{"compound": "gaseous NbOBr⁻", "system": "quartet, anion of: bromooxoniobium", "method": "ωB97X-D3(BJ)", "Nb-O distance [Å]": 1.720, "Nb-Br distance [Å]": 2.600, "Br-Nb-O angle [degrees]": 132}
{"compound": "the gas-phase dissociation SiCl3(NiPr2) → SiCl3 + NiPr2", "method": "ωB97M-V//ωB97X-D3(BJ)", "remark": "not checked against measurements", "bond dissociation energy at 0 K [eV]": 4.19}
{"compound": "Zn_i in a-SiCN:H ([H] = 39 at.%)", "system": "Fermi energy at midgap", "method": "r2SCAN+rVV10 on r2SCAN geometries", "remark": "not checked against measurements; the glass is a bond-switching model; no lower charge was tried", "most stable charge state [e]": 0.00}
{"compound": "*HCN → *CN + *H on C54-TiSi2(111) (Si-terminated)", "method": "harmonic transition-state theory on rev-vdW-DF2", "remark": "this method missed its lab check on barriers; the surface itself rearranges", "log10 of the backward rate constant in s⁻¹ (300 °C, per site at unit coverages)": 6.2}
{"compound": "ZnO (zinc(II) oxide)", "system": "lithium atom occupying a zinc lattice site paired with hydrogen at an interstitial site, most favourable atomic arrangement for each defect charge", "method": "HSE06", "remark": "not checked against measurements", "relaxation volume (charge 0) [Å³]": 2.1, "slope of the formation energy with tensile biaxial strain in the (001) plane (charge 0) [meV/%]": -6, "slope of the formation energy with tensile strain under uniaxial stress along [100] (charge 0) [meV/%]": -2}
{"compound": "bare (110) face of tungsten", "system": "reaction Mo(MeCp)(CO)2(NO) → O* + C8H7MoNO2* (Mo(MeCp)(CO)2(NO) = dicarbonyl(methylcyclopentadienyl)(nitrosyl)molybdenum) at a full inhibitor layer of acetic acid (bound by AcOH → C2H3O2* + ½ H2; 7.4 per nm²), in-plane cell area 1.48 nm², pressure of the gas 10 Pa", "method": "transition-state theory on rev-vdW-DF2//r2SCAN+rVV10", "remark": "not checked against measurements; from a constrained structure, not a true saddle; the inhibitors move aside, over an unknown barrier; with estimated vibrations", "log10 of the rate constant of the reaction from the adsorbed state in s⁻¹ (250 °C)": -31.9}
{"compound": "initially bare C-type (bixbyite) Y2O3(111) after HF adsorption to a surface coverage of 1.5 per square nanometer", "system": "reaction HF(g) → HF(surface, split or whole), surface unit cell of 1.94 nm²", "method": "r2SCAN+rVV10", "remark": "not checked against measurements", "mean reaction energy (from zero up to this coverage) [eV]": -2.98, "mean reaction energy (from 0.5 per nm² up to this coverage) [eV]": -2.93}
{"compound": "conversion of surface-bound MoO2Cl2 and AlH2 into surface-bound AlH2Cl and MoO2Cl on Mo(110)", "method": "harmonic transition-state theory on rev-vdW-DF2", "remark": "this method missed its lab check on barriers; close to its periodic image, so may depend on the cell's size; only an estimate, as no saddle converged", "log10 of the forward rate constant in s⁻¹ (200 °C, per site at unit coverages)": 7.2, "log10 of the forward rate constant in s⁻¹ (300 °C, per site at unit coverages)": 8.2, "log10 of the forward rate constant in s⁻¹ (400 °C, per site at unit coverages)": 8.9, "log10 of the backward rate constant in s⁻¹ (300 °C, per site at unit coverages)": 6.9}
{"compound": "C15 YIr2", "experiment": "a = 7.526 Å (MgCu2 type (C15))", "method": "r2SCAN", "lattice constant a [Å]": 7.540}
{"compound": "sodium adatom on a free-standing trigonal-prismatic (2H) WSe2 monolayer", "method": "HSE06", "remark": "such sites, shapes and spins missed their lab check", "net spin moment (charge +1) [μB]": 0.0, "distance from the Na atom to its nearest neighbour, Se (charge +1) [Å]": 2.94, "height of the Na atom above the sheet's outer atomic plane (charge +1) [Å]": 2.23, "Bader charge of the Na atom (charge +1) [e]": 0.91, "net spin moment (charge 0) [μB]": 1, "distance from the Na atom to its nearest neighbour, Se (charge 0) [Å]": 2.91}
{"compound": "the reaction Ti(N(CH3)2)3* → Ti(N(CH3)2)2* + N(CH3)2* on Al-terminated Al3Ti(110)", "method": "harmonic transition-state theory on r2SCAN+rVV10//rev-vdW-DF2", "remark": "the same calculation in rev-vdW-DF2 missed its lab check on barriers; may include the slab's own magnetism; the program warned about an electronic state", "log10 of the backward rate constant in s⁻¹ (300 °C, per site at unit coverages)": 0.8}
{"compound": "monoclinic hafnia", "space_group": "P2_1/c", "system": "cobalt at an interstitial site, net spin moment: 1 μB for charge 0, 0 μB for charge -1", "method": "r2SCAN", "remark": "such energies were too low in their lab check", "vertical photoionization energy (electron release from charge -1) [eV]": 1.52}